Simulation summary

## 3C-SiC (F-43m) with N on 0.926% of the Si sites (4.5×10²⁰ cm⁻³), periodic array of neutral dopants, at the undoped r2SCAN lattice, site symmetry 3m, no spin-orbit coupling
TASK on r2SCAN geometries results
remark: not checked against measurements
computed mean energy of the minority-spin impurity band in the gap (above the valence band edge): 0.42 eV
computed bottom of the minority-spin impurity band in the gap (above the valence band edge): 0.37 eV
computed top of the minority-spin impurity band in the gap (above the valence band edge): 0.48 eV
filling of the minority-spin impurity band in the gap: 100 %
share on N of the minority-spin impurity band in the gap: 20 %
share on N's neighbors of the minority-spin impurity band in the gap: 24 %

## P63mc 4H-SiC with 0.781% substitution of C by B (3.8×10²⁰ cm⁻³), neutral dopant in a periodic supercell, quasi-cubic site with 4 Si neighbors, undoped r2SCAN lattice parameters, 3m site symmetry, without SOC
TASK on r2SCAN geometries results
remark: not checked against measurements; another form is close in energy, and other methods may prefer it; its carriers are neither clearly free nor bound; the valence band edge is ill-defined
computed mean energy of the minority-spin impurity band in the gap (above the valence band edge): 0.19 eV
computed bottom of the minority-spin impurity band in the gap (above the valence band edge): 0.02 eV
computed top of the minority-spin impurity band in the gap (above the valence band edge): 0.29 eV
filling of the minority-spin impurity band in the gap: 29 %
share on B of the minority-spin impurity band in the gap: 16 %
share on B's neighbors of the minority-spin impurity band in the gap: 16 %